Q: What does DFT-r2SCAN give for orthorhombic LaScAl2O6 in Imm2 ((001) in-plane biaxial strain of +1.6%, no out-of-plane cell relaxation)?
A: The average nearest-neighbour interatomic distance is 1.981 Å, the min. Sc–1NN distance is 2.156 Å and the longest Sc bond length in the first coordination shell is 2.193 Å.

Q: What does DFT-PBEsol give for Mn4CoPd15 in P4/mmm (on the lattice of Mn4CoNi15)?
A: The average nearest-neighbour interatomic distance is 2.470 Å and the mean bond length between the Pd site and its 12 nearest neighbours is 2.474 Å.

Q: What does r²SCAN+rVV10 give for hexagonal germanium(II) iodide (GeI2) in P63mc (with the lattice vectors of GeAt2)?
A: The average nearest-neighbour interatomic distance is 3.028 Å and the mean bond length between the I site and its 3 nearest neighbours is 3.028 Å.

Q: What does DFT-HSE06 give for triclinic CdAuF5 in P-1 ((001) in-plane biaxial strain of -2.25%, no out-of-plane cell relaxation)?
A: The average nearest-neighbour interatomic distance is 1.957 Å, the min. Au–1NN distance is 1.915 Å and the longest Au bond length in the first coordination shell is 1.922 Å.

Task: estimate the HSE06+D3 result for monoclinic C4H9N in P21/c (shear strain of +6.75% between the [100] and [010] directions).
Answer: average nearest-neighbour interatomic distance 1.082 Å, min. N–1NN distance 1.024 Å and longest N bond length in the first coordination shell 1.025 Å

Q: What does HSE06+D3 give for C5N4 in R3c (+4.5% shear strain between [1-100] and [11-20])?
A: The average nearest-neighbour interatomic distance is 1.185 Å, the min. N–1NN distance is 1.147 Å and the longest N bond length in the first coordination shell is 1.148 Å.

Task: estimate the DFT-HSE06 result for hexagonal Mg2Sc2O5 in P63/mmc (-4.5% [1-100] uniaxial strain, lateral dimensions fixed).
Answer: average nearest-neighbour interatomic distance 1.962 Å, min. Sc–1NN distance 1.894 Å and longest Sc bond length in the first coordination shell 2.167 Å

Task: estimate the DFT-r2SCAN result for tetragonal Ca2CrO4 in I4/mmm (shear strain of +1.5% between the [110] and [001] directions).
Answer: average nearest-neighbour interatomic distance 2.002 Å, min. Cr–1NN distance 1.846 Å and longest Cr bond length in the first coordination shell 1.969 Å

Q: What does DFT-PBEsol give for tetragonal Sr3PbS4 in P4/mmm (with the lattice vectors of Sr3CaS4)?
A: The average nearest-neighbour interatomic distance is 2.939 Å and the mean bond length between the Pb site and its 6 nearest neighbours is 2.952 Å.

Task: estimate the DFT-r2SCAN result for PdGe2 in Cmce (+4.5% uniaxial strain along [001], other dimensions held).
Answer: average nearest-neighbour interatomic distance 2.622 Å, min. Ge–1NN distance 2.607 Å and longest Ge bond length in the first coordination shell 2.719 Å

Task: estimate the DFT-r2SCAN result for hexagonal molybdenum mononitride (MoN) in P63/mmc (shear strain of +4.5% between the [0001] and [11-20] directions).
Answer: average nearest-neighbour interatomic distance 2.116 Å, min. N–1NN distance 2.099 Å and longest N bond length in the first coordination shell 2.256 Å

Task: estimate the DFT-r2SCAN result for orthorhombic Ga2AlN2Sb in Imm2 (with the lattice vectors of Ga2AlN2As).
Answer: average nearest-neighbour interatomic distance 2.027 Å and mean bond length between the Sb site and its 4 nearest neighbours 2.494 Å